DFT results

r²SCAN gives Lu3Hf2N4 (C2/m) a K0 of 183 GPa. r²SCAN+rVV10 predicts that tetragonal Ta25CsTe6Se4 (P4) has a K0 of 42 GPa. r²SCAN+U predicts that Ca4Ni3V(P2O7)4 (P1) has a K0 of 88 GPa. r²SCAN predicts that Mn4Fe3Ga2 (P-1) has a K0 of 104 GPa. r²SCAN gives La3Ga3Ir2O12 (Ia-3d) a K0 of 166 GPa. r²SCAN predicts that monoclinic TlLiNaRbF6 (P2_1/c) has a K0 of 36 GPa. r²SCAN gives tetragonal CuAc2LiO2Se2 (P-4m2) a K0 of 69 GPa. r²SCAN+rVV10 gives orthorhombic ZnYTlS3 (Cmcm) a K0 of 37 GPa. r²SCAN predicts that Ni3N (P6322) has a K0 of 222 GPa. r²SCAN+U gives monoclinic Ni3Ca2O8 (C2/m) a K0 of 147 GPa. r²SCAN predicts that triclinic Ti29N31 (P-1) has a K0 of 280 GPa. r²SCAN gives hexagonal ReV2N3 (P-6m2) a K0 of 374 GPa.